Computed values

Compound	System	Functional	Remark	Result
H/Si(110) at a coverage of one H on every top-layer Si atom	etch step (*Si)(*SiH)2Si• + CF3I(g) → (*Si)(*SiH)2SiI + CF3(g) (the dangling bond taking I from CF3I), 1.25 nm² surface cell	HSE06-D3(BJ)//r2SCAN+rVV10	this method missed its lab check on barriers; a barrierless path may exist; semilocal DFT tends to lower or remove radicals' barriers; the saddle may be that of another motion	activation barrier (from the adsorbed state) 0.01 eV; transition-state energy (relative to the separated reactants) -0.32 eV; reverse barrier (from the adsorbed products) 0.55 eV; overall barrier (largest rise from any state to a later one, desorption included) 0.12 eV
amorphous Si3N4 with 4.3 NH2 and 4.3 NH per nm²	reaction N-H* + SiH3(NiPr2) → N-SiH3* + HNiPr2 (first ligand exchange), 1.16 nm² supercell	r2SCAN+rVV10	this method missed its lab check on barriers; its edge-sharing tetrahedra may be unusually reactive; one patch of a glass that a learned potential made	activation barrier (from the adsorbed state) 1.20 eV; transition-state energy (relative to the separated reactants) 0.50 eV; reverse barrier (from the adsorbed products) 1.43 eV; overall barrier (largest rise from any state to a later one, desorption included) 1.20 eV
pristine (110) facet of AlAs	reaction GaCl3(g) → GaCl2* + Cl* (dissociative adsorption; GaCl2 goes to the As atom and Cl to the Al atom) at two bonded surface atoms (bare Al and bare As), 1.36 nm² supercell	rev-vdW-DF2//r2SCAN+rVV10	r2SCAN+rVV10 missed its lab check on barriers; the saddle may be that of another motion	activation barrier (from the adsorbed state) 0.63 eV; transition-state energy (relative to the separated reactants) -1.90 eV
diamond(111), with one H on each top C atom	etch step (*C)3CH + HCl(g) → (*C)3CCl + H2(g) (HCl replacing H), 0.88 nm² cell	HSE06-D3(BJ)//r2SCAN+rVV10	r2SCAN+rVV10 missed its lab check on barriers; the saddle may be that of another motion	activation barrier (from the adsorbed state) 3.12 eV; transition-state energy (relative to the separated reactants) 2.96 eV; reverse barrier (from the adsorbed products) 2.34 eV; overall barrier (largest rise from any state to a later one, desorption included) 3.12 eV
α-cristobalite SiO2(101) with 4.9 F per nm²	etch step (*O)2SiF2 + HF(g) + NH3(g) → (*O)SiF3 + *OH + NH3(g) (HF breaking the Si-O back bond, with NH3 as the proton's relay; once the site has reacted with 1 HF), 1.63 nm² cell	HSE06-D3(BJ)//r2SCAN+rVV10 with a CCSD(T) cluster correction	r2SCAN+rVV10 missed its lab check on barriers; a barrierless path may exist; a higher saddle may lie on the way; the saddle covers only a later part of the step	activation barrier (from the start of the path) 0.17 eV; transition-state energy (relative to the separated reactants) -0.79 eV; overall barrier (largest rise from any state to a later one, desorption included) 0.77 eV
Ge(110), with one F on each top Ge atom	etch step (*Ge)(*GeF)GeF2 + H2O(g) → (*Ge)GeF2(OH) + *GeHF (H2O breaking the Ge-Ge chain bond; once the site has reacted with 1 F2), 1.36 nm² cell	rev-vdW-DF2//r2SCAN+rVV10	r2SCAN+rVV10 missed its lab check on barriers	activation barrier (from the adsorbed state) 0.98 eV; transition-state energy (relative to the separated reactants) 0.30 eV; reverse barrier 0.61 eV
GaN(0001) with 0.75 ML Cl (relative to top-layer Ga)	etch step *GaCl + HCl(g) → *GaCl-Cl + H (on 1 N), where Cl is shared with Ga and Ga (HCl splitting its H-Cl bond), initial bond lengths at one Ga site: Ga–N 1.94, 1.95, 1.97 Å, Ga–Cl 2.17 Å, cell area 1.05 nm²	r2SCAN+rVV10	not checked against measurements; a higher saddle may lie on the way; a lower path may exist; the polar slab has an unscreened field; the saddle covers only a later part of the step	activation barrier (from the adsorbed state) 2.03 eV; transition-state energy (relative to the separated reactants) 1.83 eV; overall barrier (largest rise from any state to a later one) 2.03 eV
SnF$_{4}$(001) facet	ligand transfer F* + AlCl(CH3)2 → Cl* + AlF(CH3)2, which hands Cl to a top Sn atom (originally bonded to 6 F), 1.65 nm² surface cell	RPBE//r2SCAN+rVV10	r2SCAN+rVV10 missed its lab check on barriers; a higher saddle may lie on the way	activation barrier (from the adsorbed state) 0.59 eV; transition-state energy (relative to the separated reactants) -0.37 eV; reverse barrier (from the adsorbed products) 0.31 eV; overall barrier (largest rise from any state to a later one, desorption included) 0.59 eV
otherwise bare InP(110)	reaction Ga(C2H5)2* → GaC2H5* + H* + C2H4(g) (β-hydride elimination; the group's β H atom goes to a surface In atom that is bonded to its site) at two bonded surface atoms (In-H and P-Ga(C2H5)2), 1.47 nm² surface cell	HSE06-D3(BJ)//r2SCAN+rVV10	not checked against measurements	activation barrier (from the start of the path) 1.86 eV; reverse barrier (from the adsorbed products) 0.15 eV; overall barrier (largest rise from any state to a later one, desorption included) 2.07 eV
clean W(110)	reaction WF4* → WF3* + F* (further dissociation; following WF6 → WF5* + F* and then WF5* → WF4* + F*; the grafted W is bonded to four W of the surface), 1.13 nm² surface cell	r2SCAN+rVV10	not checked against measurements	activation barrier 0.70 eV; reverse barrier 0.90 eV
NiCl$_{2}$(10-14) facet	ligand transfer Cl* + HBr → Br* + HCl, which hands Br to a top Ni atom (originally bonded to 5 Cl), 1.44 nm² surface cell	RPBE//r2SCAN+rVV10	r2SCAN+rVV10 missed its lab check on barriers; the saddle may be that of another motion	activation barrier (from the adsorbed state) 1.22 eV; transition-state energy (relative to the separated reactants) 1.27 eV; reverse barrier (from the adsorbed products) 0.17 eV
HfF$_{4}$(100) facet	ligand transfer F* + SiCl4 → Cl* + SiFCl3, which hands Cl to a top Hf atom (originally bonded to 6 F; already with 2 Cl in place of as many F), 1.52 nm² surface cell	ωB97M-V//r2SCAN+rVV10	r2SCAN+rVV10 missed its lab check on barriers	activation barrier (from the adsorbed state) 1.25 eV; transition-state energy (relative to the separated reactants) 0.86 eV; overall barrier (largest rise from any state to a later one, desorption included) 1.25 eV
H-passivated GaN(0001), except at the reaction site	reaction NH3(g) + CH3* → NH2* + CH4(g) (exchange with a surface group; the molecule's H atom bonds to the surface group's C atom, and the rest of the molecule stays on the surface) at a surface Al atom next to Ga, H-covered to 0.75 monolayer, next to an H-covered Ga, 1.05 nm² periodic surface cell	HSE06-D3(BJ)//r2SCAN+rVV10	not checked against measurements	activation barrier (from the adsorbed state) 1.28 eV; transition-state energy (relative to the separated reactants) -0.71 eV; reverse barrier (from the adsorbed products) 0.66 eV
amorphous InGaZnO4 with 6.9 OH per nm²	reaction O-H* + GaMe3 → O-GaMe2* + CH4 (first ligand exchange), 1.16 nm² cell	HSE06-D3(BJ)//r2SCAN+rVV10	r2SCAN+rVV10 missed its lab check on barriers; one patch of a glass that a learned potential made	activation barrier (from the adsorbed state) 0.73 eV; transition-state energy (relative to the separated reactants) -0.58 eV; reverse barrier (from the adsorbed products) 1.72 eV
bare θ-TaN(0001), Ta-terminated	etch step SF6(g) → 3 F (each on 1 Ta) + SF3 (near the surface, with no covalent bond to it), where the SF3 is held as a cation (SF6 breaking its S-F bond), 0.89 nm² surface cell	rev-vdW-DF2//r2SCAN+rVV10	not checked against measurements; its electronic state is in doubt; the surface is metastable, as it has a lower form	activation barrier (from the adsorbed state) -0.02 eV; transition-state energy (relative to the separated reactants) -0.19 eV; reverse barrier 5.13 eV; overall barrier (largest rise from any state to a later one) 0.00 eV
adsorbate-free InAs(110)	etch step (*As)(*AsH)(*F)InF2 → the surface without it + InF3(g) (InF3 leaving; once the site has reacted with 3 HF), 1.57 nm² surface cell	r2SCAN+rVV10	not checked against measurements; it's only for a move to another site; the saddle may be that of another motion	activation barrier 0.73 eV; reverse barrier (from an intermediate) 0.66 eV; overall barrier (largest rise from any state to a later one, desorption included) 2.60 eV
clean Al(111)	reaction Br* + H* → HBr (ligand's removal by adsorbed hydrogen; following HBr → Br* + H*), 1.10 nm² surface cell	r2SCAN+rVV10	not checked against measurements	activation barrier (from the start of the path) 1.14 eV; reverse barrier (from the adsorbed products) 0.11 eV; overall barrier (largest rise from any state to a later one, desorption included) 1.25 eV
glassy TiSi$_{2}$O$_{6}$	reaction Si-O + NH3 → Si-NH2 + H-O of one molecule with one Si-O bond, for one 1.64 Å Si–O bond chosen for a low-energy transition state, attacked Si bonded to 4 O, leaving O bonded to 1 Si and 1 Ti with a bond angle of 140°	r2SCAN+rVV10	barely checked against measurements; a learned potential made the glass; other bonds change too; probably about 0.2 eV too low, to judge by coupled cluster on molecules; the search is unsure in glasses with a metal; includes the molecule's move from another atom, where it may react more easily	activation barrier (from the molecule's lowest state beside the bond) 1.03 eV
hydroxylated α-Al$_{2}$O$_{3}$(0001) with 15.3 bridging OH/nm²	reaction O-H* + FeCp2 → O-Fe(C5H5)* + CpH (first ligand exchange), 1.37 nm² surface cell	RPBE//r2SCAN+rVV10	r2SCAN+rVV10 missed its lab check on barriers; a spin crossing wasn't calculated; its electronic state is in doubt	activation barrier (from the adsorbed state) 4.28 eV; transition-state energy (relative to the separated reactants) 4.50 eV; reverse barrier (from the adsorbed products) 1.89 eV; overall barrier (largest rise from any state to a later one, desorption included) 4.50 eV
clean (001) surface of silicon with 2×1 periodicity	reaction SiH2Cl2(g) → SiHCl2* + H* (dissociative adsorption; SiHCl2 goes to the Sb atom and H to the Si atom) at the two atoms of one dimer (bare Si and bare Sb), 2.36 nm² surface cell	rev-vdW-DF2//r2SCAN+rVV10	r2SCAN+rVV10 missed its lab check on barriers; a bare dimer is flat rather than buckled in some state; a lower path may exist; the saddle covers only part of the step	activation barrier (from the adsorbed state) 0.33 eV; transition-state energy (relative to the separated reactants) -0.15 eV
adsorbate-free Cu$_{2}$O(111)	etch step CH2F2(g) → CH2F (on 1 Cu) + F (on 1 Cu), with the surface's Cu-Cu and Cu-Cu formed (CH2F2 breaking its C-F bond), 1.24 nm² surface cell	r2SCAN+rVV10	not checked against measurements; a higher saddle may lie on the way; the saddle covers only a later part of the step; the surface is metastable, as it has a lower form	activation barrier (from the adsorbed state) 1.23 eV; transition-state energy (relative to the separated reactants) 0.82 eV; overall barrier (largest rise from any state to a later one) 1.23 eV
clean Si(001)-(2×1) apart from the reaction site	reaction I* + H* → HI(g) (recombinative desorption) at facing atoms of two dimer rows (Si-I and Ge-H), 2.36 nm² surface cell	r2SCAN+rVV10	this method missed its lab check on barriers; a state with two lone dangling bonds may have a lower, spin-polarized form; no saddle was found	activation barrier 2.40 eV
clean Si0.75Ge0.25(001)-2×1, strained to the lattice of Si (−1.0%)	reaction Ga (adatom) + Si (top layer) → Ga (top layer) + Si (adatom) (an adatom's exchange into the top layer), 2.36 nm² cell	rev-vdW-DF2//r2SCAN+rVV10	not checked against measurements; a bare dimer is flat rather than buckled in some state; its electronic state is in doubt; one random arrangement of the alloy	activation barrier 1.39 eV; reverse barrier 0.75 eV
otherwise H-covered InN(0001)	reaction NH2* + H* → NH3(g) (recombinative desorption) at two neighbouring top atoms (In-NH2 and In-H), H on three top atoms in four, 1.30 nm² cell	rev-vdW-DF2//r2SCAN+rVV10	r2SCAN+rVV10 missed its lab check on barriers; the surface rearranged as it relaxed	activation barrier 1.13 eV